Simulation summary

According to rev-vdW-DF2, Nb substituting for W next to O substituting for Se in free-standing single-layer 2H-WSe<sub>2</sub> has a stable defect charge q (E<sub>F</sub> = midgap) of -1 e.